## amorphous InGaZnO₄ (a-InGaZnO₄), O atom (bonded to 1 In and 2 Ga at 1.87 to 2.29 Å), pristine structure from quench run 4
HSE06 on r²SCAN geometries results
remark: such values missed their lab check; a learned potential made the glass
¹⁷O QCC (C_Q): 5.02 MHz